[r2SCAN+rVV10] In3Se in Imm2: product of resistivity and electron mean free path along the least favourable axis = 26.4 ×10⁻¹⁶ Ω m²
[r2SCAN meta-GGA] MgPd8Au2 in C2/m: product of resistivity and electron mean free path along the least favourable axis = 14.3 ×10⁻¹⁶ Ω m², transport spin polarisation = 19 %
[r2SCAN meta-GGA] VFe2Ni9 in P4/mmm: product of resistivity and electron mean free path along the least favourable axis = 179 ×10⁻¹⁶ Ω m²
[r2SCAN meta-GGA] La2ReOs2B5 in C2: product of resistivity and electron mean free path along the least favourable axis = 69.6 ×10⁻¹⁶ Ω m²
[r2SCAN meta-GGA] NbSn in Cmcm: product of resistivity and electron mean free path along the least favourable axis = 69.7 ×10⁻¹⁶ Ω m²
[r2SCAN meta-GGA] ScZr2N3 in P-3m1: product of resistivity and electron mean free path along the least favourable axis = 14.5 ×10⁻¹⁶ Ω m²
[r2SCAN meta-GGA] MnCo4Sn6 in Cm: product of resistivity and electron mean free path along the least favourable axis = 74.9 ×10⁻¹⁶ Ω m²
[r2SCAN meta-GGA] CuAgZn3 in Pnma: product of resistivity and electron mean free path along the least favourable axis = 10.5 ×10⁻¹⁶ Ω m²